Computed values

C14H10CdN6O6 (space group C2/c) by r2SCAN+rVV10 → electron density of states mass 10 m_e, effective density of conduction states at 300 K 8.3e+20 per cm³, distance to the next conduction band 0.00 eV, hole mass 36 m_e, hole density of states mass 18 m_e, effective density of valence states at 300 K 1.9e+21 per cm³
MnCe2BaN4 (space group Cmcm) by r²SCAN → electron density of states mass 1.9 m_e, effective density of conduction states at 300 K 6.5e+19 per cm³, distance to the next conduction band of its spin 0.00 eV, hole mass 4.2 m_e, hole density of states mass 6.3 m_e, effective density of valence states at 300 K 4e+20 per cm³
VAgCl6 (space group R-3) by r²SCAN → electron density of states mass 3.1 m_e, effective density of conduction states at 300 K 1.4e+20 per cm³, distance to the next conduction band 0.10 eV, hole mass 2.3 m_e, hole density of states mass 5.7 m_e, effective density of valence states at 300 K 3.4e+20 per cm³
Tl5ScS4 (space group C2/m) by r2SCAN+rVV10 → electron density of states mass 0.93 m_e, effective density of conduction states at 300 K 2.3e+19 per cm³, distance to the next conduction band 0.94 eV, hole mass 0.53 m_e, hole density of states mass 0.56 m_e, effective density of valence states at 300 K 1.1e+19 per cm³